| formula | case | method | remark | result |
|---|---|---|---|---|
| 4H-SiC | H interstitial defect complexed with an O-on-C substitution (Hᵢ–O_C), 4H polytype, charge -1, C1 symmetry, local vibrational mode: the 2nd highest of 4, a bend or wag of H across its bonds to Si and Si | DFT (r2SCAN) | - | isotope shift of the harmonic wavenumber (¹⁸O in place of ¹⁶O at the defect's O) -2.6 cm-1 |
| the gas-phase dissociation SnClI2 → SnI2 + Cl | - | r2SCAN-D4//ωB97X-D3(BJ) | not checked against measurements | bond dissociation energy at 0 K 2.27 eV |